Formula  Symmetry  Method  Onset of direct absorption at 1 per μm [eV]  Calculated onset above band gap [eV]  Onset of direct absorption at 10 per μm [eV]  Direct absorption at 589 nm [per μm]  Efficiency of an ideal solar cell 0.5 μm thick by direct absorption [%]
Ti(SO<sub>4</sub>)<sub>2</sub>  C2/m  r2SCAN+rVV10 shifted to the HSE06 gap  3.99  0.07  4.43  0.00  0.0